First-principles data

With HISS, we obtain for a 2D sheet of diindium pentatelluride (space group C2/m) (thickness 1 layer) a VBM depth below vacuum of 5.7 eV.
With DFT (r2SCAN), we obtain for a Zn₄CdTe₅(100) slab (space group I-4) (film thickness 4.9 Å) a VBM depth below vacuum of 5.6 eV.
With hybrid DFT (HSE06), we obtain for a Sb dopant on a S site (Sb_S) (next to 2 Te and 1 Zr) in a sheet of ZrTeS₄ (1/48 substitution) (remark: doubtful: the cells may differ in a second way, such as a distortion that only some of them made, so their differences needn't come from the stated change) a VBM depth below vacuum of 6.5 eV.
Calculations on a N dopant on a P site (N_P) in a sheet of P₂WO₈ (1/6 substitution) with DFT (r2SCAN) (remark: doubtful) yield a VBM depth below vacuum of 10.1 eV.
With vdW-DF-cx, we obtain for the (010) surface of La3NPBi (space group P21/m) (4.3 Å film) a VBM depth below vacuum of 2.8 eV.
Calculations on an Ag₂CaSiSe₄(100) slab (space group I222) (film thickness 3.5 Å) with hybrid DFT (HSE06) yield a VBM depth below vacuum of 6.4 eV.
Calculations on a HgCd₃Se₄(110) slab (space group Pmn2₁) (film thickness 11.3 Å) with hybrid DFT (HSE06) yield a VBM depth below vacuum of 6.2 eV.
With HLE16, we obtain for a PbTe₂(001) slab (space group Pa-3) (film thickness 15.3 Å) a VBM depth below vacuum of 5.5 eV.